At the Boltzmann equation in PET-MAD (on a structure that the potential relaxed and DFT didn't) level, potassium magnesium phosphide (K4MgP2) in R-3m, rhombohedral (temperature: 300) shows a thermal-conductivity-weighted median phonon mean free path at room temperature from the BTE with a machine-learning interatomic potential of 10.0 nm.